Calculated properties

Task: estimate the HISS result for an O vacancy with added NH near the interface of SiO2 on the polar faces of 4H-SiC (model 3) (depth 0.8 Å in a-SiO2 from interface 1, on Si-face 4H-SiC (0001)) (remark: one site in one model; a metastable level in HSE06; the passivant doesn't stay bonded at the defect; includes a wider rearrangement of the stack; its rebonding leaves an atom further out short of a bond; the same calculation in HSE06 missed its lab check).
Answer: thermodynamic charge-state transition energy (+2/+1) measured from the valence band top of 4H-SiC 0.36 eV